Calculated properties

Within r²SCAN+rVV10, the reaction [C2H3O2]* + Ru(dmpd)2 → dmpd* + [C2H3O2]Ru(dmpd) (Ru(dmpd)2 = bis(2,4-dimethylpentadienyl)ruthenium) at a full inhibitor layer of acetic acid (bound by AcOH + OH* → C2H3O2* + H2O; 3.4 per nm²), less one molecule per cell, on a-SiO2 with an OH site density of 4.1 sites/nm² (1.45 nm² of surface per supercell) (remark: not checked against measurements; a higher saddle may lie on the way; a lower path may exist; from a constrained structure, not a true saddle; one patch of a glass that a learned potential made; the slab has a lower form) is found to have a transition-state energy (relative to the separated reactants) of 3.29 eV and an activation barrier (from the adsorbed state) of 4.06 eV.
Within r²SCAN+rVV10, the reaction [C5H7O2]* + Ru(EtCp)(dmpd) → dmpd* + [C5H7O2]Ru(EtCp) (Ru(EtCp)(dmpd) = (2,4-dimethylpentadienyl)(ethylcyclopentadienyl)ruthenium) at a full inhibitor layer of acetylacetone (enol) (bound by Hacac + NH2* → C5H7O2* + NH3; 3.4 per nm²), less one molecule per cell, on amorphous Si3N4 with 4.3 NH2 and 4.3 NH per nm² (1.16 nm² cell) (remark: not checked against measurements; from a constrained structure, not a true saddle; its edge-sharing tetrahedra may be unusually reactive; one patch of a glass that a learned potential made; the slab has a lower form) is found to have a transition-state energy (relative to the separated reactants) of 6.27 eV.
The reaction HfCl4 → HfCl3* + Cl* at a full inhibitor layer of trimethylamine (bound by NMe3 → C3H8N* + ½ H2; 3.2 per nm²), less one molecule per cell, on bare Ru(0001) (1.57 nm² cell) was studied in r²SCAN+rVV10 (remark: not checked against measurements), where its transition-state energy (relative to the separated reactants) equals -2.11 eV, its activation barrier (from the adsorbed state) equals 0.37 eV, its shift of the transition-state energy by the inhibitor (inhibited less uninhibited surface, each at its best site) equals 0.70 eV and its reaction energy (from the separated reactants to the adsorbed products) equals -2.36 eV.
Within r²SCAN+rVV10, the reaction Hf(OtBu)4 → Hf(OtBu)3* + OtBu* (Hf(OtBu)4 = tetrakis(tert-butoxo)hafnium) at a full inhibitor layer of acetylacetone (enol) (bound by Hacac → C5H7O2* + ½ H2; 2.7 per nm²) on W(110) (clean surface) (1.48 nm² of surface per supercell) (remark: not checked against measurements; from a constrained structure, not a true saddle; the inhibitors move aside, over an unknown barrier) is found to have a transition-state energy (relative to the separated reactants) of 4.04 eV, an activation barrier (from the adsorbed state) of 4.92 eV and a shift of the transition-state energy by the inhibitor (inhibited less uninhibited surface, each at its best site) of 6.95 eV.